Simulation summary

1. amorphous Ga$_{2}$O$_{3}$, O atom (bonded to 3 Ga at 1.89 to 1.93 Å), sample 3, generated by quenching, no defect introduced: r²SCAN with semicore states (remark: such values missed their lab check; a learned potential made the glass) quadrupole coupling C_Q of ¹⁷O 6.13 MHz